Calculated properties

At the r²SCAN level, germanium substituting for sulfur (GeS) in Zn4SeS3 (P-43m) (an ordered alloy) shows a Bader charge of the Ge atom (defect charge +4) of 0.86 e, a Bader charge of the Ge atom (defect charge 0) of -0.35 e, a Bader charge of the Ge atom (defect charge -1) of -0.48 e and a Bader charge of the Ge atom (defect charge -2) of -0.56 e.
At the r²SCAN+rVV10 level, a neutral Ge atom on C's site in C(001)-(2×1):H (1.01 nm² cell) shows a Bader charge of the Ge atom (in the sixth atomic layer) of 1.70 e and a Bader charge of the Ge atom (in the ninth atomic layer) of 1.70 e.